Computed values

- TaO(AsO4) (space group P21/c): r²SCAN computed smallest direct gap 4.27 eV
- ordered W0.2Mo0.8Te0.8Se1.2 (space group Cm, monoclinic): PBEsol net magnetization 0.00 μB per atom
- SrGa2S4 (space group I-4): r²SCAN enthalpy of formation -1.32 eV/atom
- LiIn2P2 (space group R-3m, rhombohedral): r2SCAN+rVV10 with independent particles and r2SCAN+rVV10's gap, where absorption reaches 1 per μm absorption onset (α = 1 μm⁻¹) 1.24 eV
- NaBiP2Se6 (space group P21): r²SCAN optical permittivity ε_opt 7.83, minimum optical phonon frequency at q = 0 29 cm^-1, highest zone-centre phonon wavenumber with the longitudinal-optical (LO) correction 518 cm^-1
- Tl2TeO3 (space group Pmn21): r²SCAN enthalpy of formation -0.90 eV/atom
- Ta2H7SiAs3O18 (space group Pc): r²SCAN net magnetization 0.00 μB per atom
- Ac4Bi3Po (space group Pm-3m, cubic): r2SCAN+rVV10 volume per atom 40.2 Å³/atom
- FePdH (space group R3m, rhombohedral): r²SCAN net magnetization 1.07 μB per atom
- ScNi2Si3 (space group I4/mmm, tetragonal): r²SCAN mean interband contribution to Im ε between 800 and 2500 nm 28.5, ⟨σ_abs⟩/V over the 700–1350 nm band for a small sphere in H₂O 6.7 μm² per μm³, ⟨σ_abs⟩/V over the 400–700 nm band for a small sphere in H₂O 13.2 μm² per μm³
- LiScHf2N4 (space group I-4m2, tetragonal): PBEsol volume per atom 11.0 Å³/atom
- Zr3Ta2Ir3S (space group P63/mcm): a learned potential, at 300 K with vibrations, on a structure that the potential relaxed and DFT didn't volume at 300 K from a machine-learned potential including vibrational effects 17.40 Å³/atom